Calculated properties

Task: estimate the r2SCAN+rVV10 with HSE06 band edges result for orthorhombic GeAsSe(001) with a cubic C(100) overlayer.
Answer: valence-band edge of C above that of GeAsSe 0.44 eV and conduction-band edge of C above that of GeAsSe 3.47 eV

Task: estimate the r²SCAN result for the Si(100)/ScSi interface, with interfacial Pt.
Answer: interfacial energy σ 0.59 J/m^2

Task: estimate the r2SCAN+rVV10 result for Ni(001) on WO3(001) (monoclinic tungsten trioxide structure) (remark: this method failed a lab check: a work of adhesion's change between two substrates).
Answer: work of separation W_sep 1.16 J/m^2, adhesion work (no more than twice the surface energy of the metal) 1.16 J/m^2 and contact angle (CA) 127 deg

Q: What does r2SCAN with HSE06 band edges give for the crystalline ZrC–amorphous Al2O3 interface, with 2 O/nm² at the interface (remark: a learned potential made the glass; doubtful)?
A: The EF − Ev at the interface is 4.864 eV.

Q: What does r2SCAN+rVV10 with HSE06 band edges give for Pm-3m LaB6(111) on P-4m2 AlInAs2(100) [zincblende (110)] (remark: this method failed a lab check: a barrier's change between two metals on one substrate)?
A: The Ec − EF at the interface is 0.66 eV and the EF − Ev at the interface is 0.74 eV.

Task: estimate the r2SCAN with HSE06 band edges result for the c-BN(110)/MgAu interface (remark: this method failed its lab check).
Answer: Ec − EF at the interface 1.83 eV and EF − Ev at the interface 3.95 eV

Task: estimate the r2SCAN with hybrid band edges result for the amorphous Be0.7Si0.3O1.3–GaN interface (remark: a learned potential made the glass).
Answer: VBO (hole barrier) 1.666 eV

Q: What does r²SCAN give for the InGaAs2(001)/TiRu interface?
A: The interfacial energy σ is 1.03 J/m^2.

Q: What does dielectric-dependent PBE0 give for amorphous Al0.5Zr0.5O1.5N0.17 on 4H-SiC (remark: a learned potential made the glass)?
A: The calculated gate dielectric bandgap is 5.364 eV.

Q: What does r²SCAN give for N substituting for Ge or Si at the Si0.75Ge0.25/Si(110) heterointerface (1.19×10¹⁴ per cm²) (remark: another sort of site lies lower; the alloy is an ordered stand-in)?
A: The energy on the substitutional site in the interior of Si relative to the main interface site is 0.17 eV, the relative energy of an interstitial in bulk silicon (main interface site as zero) is -0.11 eV, the relative energy when substituting for Si in the 5th Si atomic layer (main interface site = 0) is 0.37 eV, the energy for Si-site substitution in the third atomic layer of Si with respect to the main interfacial site is 0.35 eV, the substitutional impurity energy in the first atomic plane of silicon, referenced to the principal interfacial site is 0.30 eV and the impurity energy on the Ge sublattice in the first atomic plane of Si0.75Ge0.25, referenced to the principal interfacial site is 0.00 eV.

Q: What does HSE06 with r2SCAN's spin-orbit shift give for a vertical ZnPS3/SnSb2Te4 heterostructure of monolayers?
A: The calculated bandgap of SnSb2Te4 is 0.585 eV and the calculated bandgap of ZnPS3 is 3.430 eV.

Q: What does HSE06+SOC give for the Hg0.1875Zn0.8125S0.5625Se0.4375–Zn0.5Mg0.5S0.75Se0.1875Te0.0625 heterointerface, (110) orientation, at the in-plane lattice constant of Zn0.625Cd0.375S?
A: The conduction-band edge of Zn0.5Mg0.5S0.75Se0.1875Te0.0625 above that of Hg0.1875Zn0.8125S0.5625Se0.4375 is 0.744 eV, the valence-band edge of Hg0.1875Zn0.8125S0.5625Se0.4375 above that of Zn0.5Mg0.5S0.75Se0.1875Te0.0625 is 0.267 eV, the calculated bandgap of Hg0.1875Zn0.8125S0.5625Se0.4375 is 2.107 eV and the calculated bandgap of Zn0.5Mg0.5S0.75Se0.1875Te0.0625 is 3.117 eV.

Q: What does r2SCAN+rVV10 give for TiSi2(010) [Cmcm] deposited on tetragonal ZnP2(001) (remark: this method failed a lab check: work of separation)?
A: The work of separation W_sep is 1.66 J/m^2.

Task: estimate the r2SCAN+rVV10 result for bilayer Pt2TlS3 (remark: this method failed a lab check: normal stiffness).
Answer: normal interface stiffness (Knn) 66.7 GPa/nm

Task: estimate the a dielectric-dependent hybrid+SOC result for the NaTa0.25Sb0.75O3–K0.5Ag0.5TaO3 heterointerface, (001) orientation, at the in-plane lattice constant of NaTa0.25Sb0.75O3 (remark: this method failed a lab check: barrier for electrons).
Answer: conduction-band edge of K0.5Ag0.5TaO3 above that of NaTa0.25Sb0.75O3 -0.136 eV

Task: estimate the r2SCAN with hybrid band edges result for the amorphous La0.7Ca0.3O1.35–4H-SiC interface (remark: a learned potential made the glass; this method failed a lab check: barrier for electrons).
Answer: CBO (La0.7Ca0.3O1.35 relative to 4H-SiC) -0.175 eV

Task: estimate the HSE06+SOC result for the Hg0.4375Zn0.1875Cd0.375S–Ge heterointerface, (110) orientation, at the in-plane lattice constant of Ge (remark: this method failed a lab check: barrier for electrons).
Answer: conduction-band edge of Ge above that of Hg0.4375Zn0.1875Cd0.375S 0.750 eV

Task: estimate the r2SCAN with HSE06 band edges result for Pd3Sn on ZnSe(001) (remark: this method failed its lab check).
Answer: Ec − EF at the interface 1.14 eV and EF − Ev at the interface 1.15 eV

Q: What does r2SCAN with HSE06 band edges give for the Ge(100)/ScPd3 interface (remark: this method failed its lab check)?
A: The Ec − EF at the interface is 0.47 eV and the EF − Ev at the interface is 0.19 eV.

Q: What does r2SCAN+rVV10 give for cubic Co2MnSi(111) deposited on trigonal TiSe2(0001)?
A: The work of separation W_sep is 1.96 J/m^2, the minimum distance across the interface d_min is 2.26 Å and the Φ(Co2MnSi) − Φ(TiSe2) is -1.32 eV.

Task: estimate the r2SCAN with HSE06 band edges result for the AlGaN2(000-1)/PdCu3 interface (remark: this method failed its lab check).
Answer: Ec − EF at the interface 2.87 eV and EF − Ev at the interface 1.32 eV

Q: What does r2SCAN+rVV10 with dielectric-dependent hybrid r2SCAN band edges give for F-43m InP(110) on P-4m2 InGaAs2(112) [zincblende (110)], fit 2 (remark: not checked against measurements)?
A: The valence-band edge of InP above that of InGaAs2 is -0.49 eV and the conduction-band edge of InP above that of InGaAs2 is 0.45 eV.

Q: What does r2SCAN+rVV10 give for cubic MgO(100) deposited on cubic BaSnO3(100)?
A: The work of separation W_sep is 2.32 J/m^2, the minimum distance across the interface d_min is 2.12 Å and the dipole potential step across the interface is -0.52 eV.

Task: estimate the r²SCAN result for the ZnO(000-1)/CoSn2 interface.
Answer: interfacial energy σ 0.79 J/m^2

Task: estimate the HSE result for Ti impurity on the Ni site at the interface between NiSi0.5Ge0.5(10-1) and Si0.5Ge0.5(111) (1.88×10¹⁴ per cm²) (remark: a lone dopant may differ; an idealized interface; the same calculation in r2SCAN failed its lab check).
Answer: relative energy (Ni site in the 2nd atomic layer of NiSi0.5Ge0.5 vs. main interface site) 0.00 eV and dopant energy on the Ni sublattice deep inside NiSi0.5Ge0.5, relative to the primary interface site 1.23 eV

Q: What does r2SCAN+rVV10 give for Pd(111) on top of BeO(10−10) (wurtzite type)?
A: The interfacial distance is 2.35 Å.

Q: What does r2SCAN+rVV10 give for Ag(001) on Nb2O5(110) (B-type pentoxide structure)?
A: The interfacial distance is 2.14 Å.

Task: estimate the r2SCAN+rVV10 result for P-3m1 Sc2C(0001) on Pnma IrGe(001).
Answer: work of separation W_sep 3.59 J/m^2, minimum distance across the interface d_min 2.50 Å and Φ(Sc2C) − Φ(IrGe) -0.62 eV

Task: estimate the r2SCAN+rVV10 result for RuAl(110) on WSi2(001) (molybdenum disilicide structure) (remark: this method failed its lab check).
Answer: work of separation W_sep 4.15 J/m^2, adhesion work (no more than twice the surface energy of the metal) 4.15 J/m^2 and contact angle (CA) 57 deg

Q: What does r2SCAN+rVV10 with HSE06 band edges give for tetragonal ZrSiSe(001)/cubic HfO2(111) (remark: this method failed a lab check: a barrier's change between two metals on one substrate)?
A: The Ec − EF at the interface is 2.44 eV and the EF − Ev at the interface is 2.99 eV.

Task: estimate the HSE06+SOC result for GaN/In0.1875Al0.5625Ga0.25N on GaN(0001).
Answer: conduction-band edge of In0.1875Al0.5625Ga0.25N above that of GaN 0.099 eV, calculated bandgap of GaN 3.223 eV and calculated bandgap of In0.1875Al0.5625Ga0.25N 3.516 eV

Q: What does r2SCAN with HSE06 band edges give for the Tc3Ni–amorphous Al2O3 interface (remark: a learned potential made the glass; doubtful)?
A: The EF − Ev at the interface is 4.052 eV.